FeCoPt<sub>3</sub>PdNi<sub>2</sub> (space group Pmm2, No. 25), superlattice with 1/1 periodicity | DFT-PBE | average nearest-neighbor distance around Co (CN = 12): 2.711 Å
molybdenum diselenide, 2D sheet | DFT (LDA) | ΔE<sub>f</sub>: -0.6 eV atom⁻¹